Calculated properties

- Zr2Mn3Ni [R-3m], (02-21) surface: DFT (r2SCAN) vacuum work function 3.91 eV
- Ta2NiAs (tantalum nickel arsenide) [P21/m], (100) face, spin-unpolarized: DFT (r2SCAN) vacuum work function 4.37 eV
- intermetallic ThAu2 (0001) surface [P6/mmm]: r2SCAN+rVV10 vacuum work function 4.04 eV
- intermetallic Zr2ZnAl3 (12-32) surface [R-3m]: DFT (r2SCAN) vacuum work function 3.94 eV
- intermetallic Mg3RhSn (130) surface [Cmcm]: DFT-PBEsol vacuum work function 3.87 eV
- intermetallic YMgSn2 (001) surface [I-42m]: DFT (r2SCAN) vacuum work function 4.45 eV
- intermetallic Ta4Ru (231) surface [I4/m]: r2SCAN+rVV10 vacuum work function 4.29 eV
- intermetallic La3Sn (110) surface [Pm-3m]: r2SCAN+rVV10 vacuum work function 2.87 eV
- UZrC2 (uranium zirconium carbide) [R-3m], (10-14) face: DFT-PBEsol vacuum work function 2.70 eV
- intermetallic Ni7Pd (110) surface [Fm-3m]: DFT (r2SCAN) vacuum work function 4.52 eV
- PuSb3 [C2/m], (100) surface: DFT (r2SCAN) vacuum work function 4.10 eV
- K2SiN2 (110) surface [Ibam]: DFT (r2SCAN) vacuum work function 1.63 eV
- intermetallic Nb6RhAu (221) surface [Pm-3]: DFT (r2SCAN) vacuum work function 3.88 eV
- B20 PtAl (100) surface [P213]: DFT (LDA) vacuum work function 4.69 eV
- β-Mn-type Mo3Al2C (211) surface: DFT (r2SCAN) vacuum work function 4.08 eV
- intermetallic CaMgPd (112) surface [Pnma]: DFT (r2SCAN) vacuum work function 3.36 eV
- Hf3SnC2 (hafnium tin carbide) [P63/mmc], (10-12) face: DFT (r2SCAN) vacuum work function 3.68 eV
- HfZr5N3 [Cmmm], (110) surface: DFT (r2SCAN) vacuum work function 3.66 eV
- Cr7C3 (heptachromium tricarbide) [Pnma], (112) face, spin-unpolarized: DFT-PBEsol vacuum work function 4.06 eV
- LaRuGe (lanthanum ruthenium germanide) [P4/nmm], (001) face: r2SCAN+rVV10 vacuum work function 2.37 eV
- Ag8Se (silver selenide) [I4/mmm], (101) face: r2SCAN+rVV10 vacuum work function 4.84 eV
- intermetallic Mo6Fe7 (01-12) surface [R-3m]: DFT (r2SCAN) vacuum work function 4.44 eV
- Nb2NiSi2 [Immm], (011) surface, no spin: DFT (r2SCAN) vacuum work function 4.43 eV
- La2AgN (lanthanum silver nitride) [Cmcm], (151) face: DFT (r2SCAN) vacuum work function 2.45 eV